Calculated properties

Crystal  Space group  Functional  Remark  Energy of formation [eV/atom]
Hf₄ON  Cmmm, #65  DFT (PBEsol)  -  -1.56
Nb₃VO₁₀  P1, #1  DFT (PBEsol)  -  -2.53
HfTiTe₆  Pm, #6  r²SCAN+D3(BJ)  -  -0.66
Ge₅S₂Se₃  I4/mmm, #139  DFT (r2SCAN)  -  -0.14
MgAg2Sn  P4/mmm  SevenNet-l3i5 (machine-learned potential)  -  -0.12
TaNbNi  Fmmm, #69  DFT (r2SCAN)  -  -0.21
SrSnO₃  Cmcm, #63  N12  doubtful: it includes the strain energy of another functional's geometry  -2.17
InCu₂SiS₄  I4̄2m, #121  TM  doubtful: it includes the strain energy of another functional's geometry  -0.40
ZrNbCGa  P3̄m1, #164  PET-MAD-S 1.6 (machine-learned potential)  -  -0.73
Ge2C  I-4m2  hybrid DFT (HSE06)  -  0.56
CdZnGa₆  P4/mmm, #123  DFT (PBEsol)  -  0.05
CuFeSb  P4/nmm, #129  hybrid DFT (HSE06)  -  -0.05
W₃Si₄  I4/mmm, #139  PET-OMat-S (machine-learned potential)  -  -0.30
BaCaAg₄S₄  C2/m, #12  DFT (PBEsol)  -  -0.89
In₂HgTe₂  P2₁/m, #11  SG4  -  -0.17
RbHI₂  I4/mcm, #140  SevenNet-0 (machine-learned potential)  -  -0.85
Ga₂B₂N₂SbAs  Cm, #8  hybrid DFT (HSE06)  -  -0.07
KAuTe  P6₃/mmc, #194  DFT (PBEsol)  -  -0.62
MoW₃Ir₂Cu₂  C222, #21  MACE-MPA-0 (machine-learned potential)  -  0.07
HgCPN  P2₁/m, #11  hybrid DFT (HSE06)  doubtful: it includes the strain energy of another functional's geometry  0.32
BaSr₂Ca₂Mg  I4̄m2, #119  DFT (PBEsol)  -  0.00
Sr₂PdLiN  P4/mmm, #123  DFT (r2SCAN)  -  -0.55
Sr₅Bi₂O₂  P4/mmm, #123  optB86b-vdW  -  -1.85
BaSr₂CdTe₄  P2/m, #10  MACE-MPA-0 (machine-learned potential)  -  -1.34
Al₂B  R3̄m, #166  PET-OMAD-S (machine-learned potential)  -  0.04
YAlH₆  R3̄m, #166  DFT (PBEsol)  -  -0.18
InAl₂GaAsBi₃  Pm, #6  r²SCAN+D4  -  -0.08
Sr2RuCuSi2  P-4m2  mBEEF  doubtful: it includes the strain energy of another functional's geometry  -0.36
YNbO4  F-43m  SevenNet-0+D3(BJ) (machine-learned potential)  -  -2.79
MgHgSiGeP₄  I4̄, #82  DFT (r2SCAN)  -  -0.27
NbCu3  P4/mmm  BEEF-vdW  -  0.06
TiTaW₂Mo₄  R3̄m, #166  r²SCAN+rVV10  doubtful: it includes the strain energy of another functional's geometry  -0.13